First-principles data

r2SCAN-D4//ωB97X-D3(BJ) run on electron-induced cleavage of a free CoH(CO)₃ molecule into neutral CoH(CO)₂, the CO⁺ fragment ion and 2 outgoing electrons (remark: not checked against measurements; the double hybrid and the other functionals disagree) finished: thermodynamic threshold energy at 0 K = 15.75 eV
r2SCAN ΔSCF run on amorphous InGaZnO4 (cooled at 270 K/ps), O atom (neighbours Ga at 1.83 Å (which has 4 O), Ga at 1.85 Å (4 O), Zn at 1.98 Å (5 O); 3.2 Å from the defect) at an O vacancy holding one H (charge +1; as H on metal; the missing O was bonded to 2 In and 2 Zn; nearest metals Zn at 2.0 Å, Zn at 2.0 Å, In at 2.1 Å, Zn at 3.2 Å and Ga at 3.3 Å) (remark: not checked against measurements; a learned potential made the glass; includes a lasting rearrangement of the glass; without the cell's charged background, about 0.2 eV higher per unit of positive charge) finished: O 1s core-level shift (CLS) from the mean O binding energy in the pristine film = 0.11 eV
HSE06 on r2SCAN+rVV10 geometries run on polar orthorhombic (Pca21) Hf0.5Zr0.5O2 with Ti on 6.25% of the cation sites, clamped to the polar phase's (001) plane at 0% biaxial strain, in its own lowest orientation, one quasi-random Hf15Zr15Ti2O64 cell (remark: not checked against measurements) finished: theoretical electronic band gap (counting any defect levels) = 4.67 eV
rev-vdW-DF2 run on AlHCl₂ on Al/Ir-terminated IrAl(110) (remark: a bond is so stretched that an adsorbate may be little more than its pieces) finished: shortest Al–Ir bond length between adsorbate and surface = 2.46 Å, d_min(Al_ads-Al_surf) = 2.85 Å, shortest Cl–Al bond length between adsorbate and surface = 2.60 Å, shortest H–Ir bond length between adsorbate and surface = 1.64 Å, d_max(Al-Cl) within the adsorbate = 2.22 Å
PBE0-D3(BJ) run on gas-phase reaction TiI(NMe2)3 → Ti(NMe2)3 + I finished: initial-state Ti-I bond length for the ligand that is lost = 2.660 Å, total Wiberg-Mayer bond order to the leaving ligand = 0.75, relaxed force constant of the cleaved bond, before cleavage = 123 N/m, Q_Bader(L), L = leaving ligand, reactant geometry = -0.65 e, unrelaxed electronic dissociation energy = 403 kJ/mol
r2SCAN + Landauer transport run on Co_Al substitution at the Σ3 (111)[11̄0] STGB in CsCl-type RuAl, areal solute density 1.62 atoms/nm² (remark: this method missed its lab check on pure metals' clean boundaries; what a magnetic solute adds depends strongly on the functional; may not be converged) finished: excess specific resistance relative to the clean boundary = 0.35 fΩ m², specific resistance (resistance × area) = 1.86 fΩ m², mean electron reflectivity = 72.1 %, Landauer conductance per unit area = 0.3881 ×10¹⁵ S/m²
rev-vdW-DF2 run on Co/Si-terminated CoSi(100) with one Co atom 3.0 Å below the surface replaced by Sn (remark: this method missed its lab check on pure metals; the clean slab may be magnetic; metastable, as a structure with a displaced host atom lies over 1 eV lower) finished: substitution energy (Sn taken from solid α-Sn, Co returned to ferromagnetic solid Co) = 3.94 eV
r2SCAN run on two H sitting in one O vacancy of amorphous In-Ga-Zn oxide having In:Ga:Zn = 2:1:1, per-site values, averaged (remark: a learned potential made the glass; not checked against measurements) finished: lowest barrier for a single H hop between metal atoms, charge state 0 = 0.54 eV, metal-to-oxygen transfer barrier for one of two metal-bound H (lowest single hop, giving M–H and OH, charge state 0) = 0.93 eV